Computed values

At the DFT (r2SCAN) level, NaNi2O4 (P21/m) shows a share of O p in the valence edge of 61 %. According to DFT (r2SCAN), Ba2ClInO3 (P4/nmm) has a share of O p in the valence edge of 93 %.